DFT results

monoclinic SrY2Se4 [P2/m, monoclinic]; PBEsol; lowest q = 0 optical phonon frequency ν_opt (minus sign if imaginary): 60.70 1/cm